First-principles data

## rutile IrO₂, uniaxial [100] strain of +1%
r²SCAN results
remark: without LO-TO splitting
highest optical phonon frequency at Γ: 752 cm^-1
experiment: unstrained IrO2 (rutile, P42/mnm): highest zone-centre phonon 752 cm⁻¹ (A1g, highest of Raman-active modes only, Raman scattering)

## Sn2Pb2CGe3 [Pmm2]
HSE results
ΔHf: 0.56 eV/atom

## MgAlInSe₄ [Imma]
PET-OMAD-S (machine-learned potential) results
Hill shear modulus: 20.51 GPa
E_VRH: 55.22 GPa
highest zone-center phonon frequency of the computed cell: 319.1 cm^-1
excess enthalpy over a mechanical mixture of Fd3̄m MgAl₂Se₄ and Fd3̄m MgIn₂Se₄: 9.626 meV/atom
Poisson's ratio (Hill): 0.346
polycrystalline longitudinal sound velocity: 4.264 km/s

## GdCoGe3 [Fmm2]
HISS results
DOS within ~0.4 eV of EF: 0.221 states/eV per atom
spin polarisation near the Fermi level: -0.82 %
largest atomic spin magnetic moment: 7.101 μB

## Ta₂FeCoNi₄ [Cmmm]
r2SCAN+rVV10 results
cell volume per atom: 12.1 Å³ per atom

## PdAuAgIn [I-4m2]
DFT-LDA results
DOS within ~0.2 eV of EF: 0.376 states/eV per atom
mean carrier speed at the Fermi energy: 9.007 10⁵ m/s

## GaAlN2 [P-4m2]
r²SCAN results
remark: without LO-TO splitting
highest optical phonon frequency at Γ: 792 cm^-1

## AgBGeO4 [I-4]
PET-OMAD-S (machine-learned potential) results
elastic stiffness constant C44: 49.19 GPa
Poisson's ratio (Hill): 0.322
polycrystalline longitudinal sound velocity: 5.489 km/s
transverse elastic wave velocity in the polycrystal: 2.816 km/s
Debye temperature ΘD from the average sound velocity: 415.8 K